Calculations on AsSe$_{2}$ (No. 4) with a fit to the RPA's screening (on r2SCAN's bands) yield an inverse screening radius of 1.20 Å⁻¹.